Calculated properties

An O atom (bonded to 1 In and 3 Zn; 2.79 Å from the defect) at an O vacancy (charge +2; the missing O was bonded to 1 In and 3 Zn; nearest metals Zn at 1.6 Å, Zn at 2.2 Å, Zn at 2.2 Å, In at 3.2 Å and In at 3.3 Å) in amorphous InZnO_x (In/Zn = 1/2) was studied in HSE06 on r²SCAN geometries (remark: such values missed their lab check; a learned potential made the glass; includes a lasting rearrangement of the glass), where its ¹⁷O quadrupolar coupling constant C_Q equals -2.58 MHz.
An O atom (bonded to 1 In and 2 Ga; 2.74 Å from the defect) at an O vacancy holding one H (charge +1; as H on metal; the missing O was bonded to 1 In and 2 Ga; nearest metals Ga at 1.9 Å, Ga at 2.1 Å, In at 2.2 Å, Ga at 3.6 Å and Ga at 3.6 Å) in amorphous InGaO_x (In/Ga = 1/5) was studied in LAK on r²SCAN geometries (remark: such values missed their lab check; a learned potential made the glass), where its ¹⁷O quadrupolar coupling constant C_Q equals 3.80 MHz.
Within r²SCAN, an O atom (bonded to 1 In, 1 Ga and 1 Zn; 2.93 Å from the defect) at an O vacancy with one H 4.4 Å away (charge -1; as H on metal; the missing O was bonded to 3 In; the metals nearest to the vacant site are In at 1.5 Å, In at 2.2 Å, Ga at 2.5 Å, In at 2.7 Å and In at 3.5 Å) in a-InGaZnO (In:Ga:Zn = 3:1:2) (remark: such values missed their lab check; a learned potential made the glass; it may ionize in a larger cell; metals trap two of the electrons, and in HSE06 such forms are almost never as stable as charge +1; includes a lasting rearrangement of the glass; the sign means little, as η is near 1) is found to have a ¹⁷O quadrupolar coupling constant C_Q of -3.57 MHz and a quadrupolar asymmetry parameter η_Q of 0.92.
Within LAK on r²SCAN geometries, an O atom (bonded to 2 In and 1 Zn; 2.82 Å from the defect) at an O vacancy with one H 3.7 Å away (charge -1; as H on metal; the missing O was bonded to 1 In and 2 Zn; the metals nearest to the vacant site are Zn at 1.7 Å, In at 1.8 Å, Zn at 1.8 Å, Zn at 3.0 Å and In at 3.4 Å) in amorphous InZnO_x (In/Zn = 2/1) (remark: such values missed their lab check; a learned potential made the glass; it may ionize in a larger cell; metals trap two of the electrons, and in HSE06 such forms are almost never as stable as charge +1) is found to have a ¹⁷O quadrupolar coupling constant C_Q of 4.98 MHz.
Within LAK on r²SCAN geometries, an O atom (bonded to 1 Ga and 3 Zn at 1.90 to 2.12 Å) in amorphous GaZnO_x (Ga/Zn = 1/2) (defect-free, quenched sample 6) (remark: such values missed their lab check; a learned potential made the glass; the sign means little, as η is near 1) is found to have a ¹⁷O quadrupolar coupling constant C_Q of -2.65 MHz.
An O atom (bonded to 4 Zn; 1.65 Å from the defect) at interstitial H (charge +1; as a hydroxyl; nearest metals Ga at 2.4 Å, Zn at 2.6 Å, Zn at 2.6 Å, Ga at 2.6 Å and Zn at 2.7 Å) in amorphous GaZnO_x (Ga/Zn = 1/1) was studied in HSE06 on r²SCAN geometries (remark: such values missed their lab check; a learned potential made the glass), where its ¹⁷O quadrupolar coupling constant C_Q equals 2.45 MHz.
Within LAK on r²SCAN geometries, an O atom (bonded to 2 Ga and 1 Zn; 3.58 Å from the defect) at an O vacancy (charge +2; the missing O was bonded to 2 Ga and 1 Zn; nearest metals Ga at 1.8 Å, Zn at 2.3 Å, Ga at 2.4 Å, Ga at 3.1 Å and Ga at 3.1 Å) in amorphous Ga-Zn oxide (Ga:Zn = 2:1) (remark: such values missed their lab check; a learned potential made the glass) is found to have a ¹⁷O quadrupolar coupling constant C_Q of 5.21 MHz.
Within r²SCAN with semicore states, an O atom (bonded to 1 Ga and 2 Zn at 1.81 to 1.98 Å) in amorphous In-Ga-Zn oxide (In:Ga:Zn = 2:1:3) (defect-free, quenched sample 7) (remark: such values missed their lab check; a learned potential made the glass) is found to have a ¹⁷O quadrupolar coupling constant C_Q of 3.24 MHz.
Within r²SCAN, an O atom (bonded to 2 In, 1 Ga and 1 Zn; 3.66 Å from the defect) at an O vacancy holding one H (charge -1; as H on metal; the missing O was bonded to 3 In and 1 Zn; nearest metals In at 2.1 Å, In at 2.1 Å, In at 2.4 Å, Zn at 2.4 Å and Zn at 3.0 Å) in non-crystalline InGaZnO₄ (remark: such values missed their lab check; a learned potential made the glass; it may ionize in a larger cell; metals trap two of the electrons, and in HSE06 such forms are almost never as stable as charge +1) is found to have a ¹⁷O quadrupolar coupling constant C_Q of -3.58 MHz and a quadrupolar asymmetry parameter η_Q of 0.04.
Within r²SCAN with semicore states, an O atom (bonded to 3 Ga at 1.85 to 1.90 Å) in amorphous InGaO_x (In/Ga = 1/2) (defect-free, quenched sample 3) (remark: such values missed their lab check; a learned potential made the glass) is found to have a ¹⁷O quadrupolar coupling constant C_Q of 5.81 MHz.
An O atom (bonded to 2 In and 1 Ga; 3.55 Å from the defect) at interstitial H (charge -1; as H on metal; nearest metals Ga at 1.6 Å, In at 2.0 Å, Zn at 3.0 Å, Ga at 3.1 Å and In at 3.5 Å) in a-InGaZnO (In:Ga:Zn = 2:3:1) was studied in r²SCAN (remark: such values missed their lab check; a learned potential made the glass; usually not the lowest form at this charge; includes a lasting rearrangement of the glass), where its ¹⁷O quadrupolar coupling constant C_Q equals 5.19 MHz and its quadrupolar asymmetry parameter η_Q equals 0.26.
Within HSE06 on r²SCAN geometries, an O atom (bonded to 3 In; to 4 In without the defect; 2.51 Å from the defect) at an O vacancy holding one H (charge -1; as H on metal; the missing O was bonded to 2 In and 1 Ga; nearest metals Ga at 1.8 Å, In at 2.0 Å, In at 2.4 Å, In at 3.4 Å and In at 3.5 Å) in amorphous InGaO_x (In/Ga = 2/1) (remark: such values missed their lab check; a learned potential made the glass; it may ionize in a larger cell; metals trap two of the electrons, and in HSE06 such forms are almost never as stable as charge +1; includes a lasting rearrangement of the glass) is found to have a ¹⁷O quadrupolar coupling constant C_Q of 5.46 MHz.
Within r²SCAN, an O atom (bonded to 2 In and 1 Ga; 3.02 Å from the defect) at interstitial H (charge -1; as a hydroxyl; nearest metals Ga at 2.4 Å, In at 2.8 Å, In at 3.0 Å, In at 3.2 Å and Ga at 3.2 Å) in amorphous In-Ga-Zn oxide (In:Ga:Zn = 3:2:1) (remark: such values missed their lab check; a learned potential made the glass; it may ionize in a larger cell; metals trap two of the electrons, and in HSE06 such forms are almost never as stable as charge +1; includes a lasting rearrangement of the glass) is found to have a ¹⁷O quadrupolar coupling constant C_Q of 6.42 MHz and a quadrupolar asymmetry parameter η_Q of 0.34.
Within r²SCAN, an O atom (bonded to 2 In and 1 Ga; to 3 In and 1 Ga without the defect; 2.44 Å from the defect) at an O vacancy (charge 0; the missing O was bonded to 2 In, 1 Ga and 1 Zn; nearest metals Zn at 1.7 Å, Ga at 2.0 Å, In at 2.4 Å, In at 2.6 Å and Ga at 3.2 Å) in amorphous In-Ga-Zn oxide (In:Ga:Zn = 4:1:1) (remark: such values missed their lab check; a learned potential made the glass; the sign means little, as η is near 1) is found to have a ¹⁷O quadrupolar coupling constant C_Q of -3.42 MHz and a quadrupolar asymmetry parameter η_Q of 0.99.
Within LAK on r²SCAN geometries, an O atom (bonded to 4 In at 2.11 to 2.27 Å) in non-crystalline In₂O₃ (defect-free, quenched sample 7) (remark: such values missed their lab check; a learned potential made the glass; the sign means little, as η is near 1) is found to have a ¹⁷O quadrupolar coupling constant C_Q of 2.30 MHz.
An O atom (bonded to 3 In at 2.07 to 2.16 Å) in a-InGaZnO (In:Ga:Zn = 3:1:1) (defect-free, quenched sample 8) was studied in LAK on r²SCAN geometries (remark: such values missed their lab check; a learned potential made the glass), where its ¹⁷O quadrupolar coupling constant C_Q equals 3.56 MHz.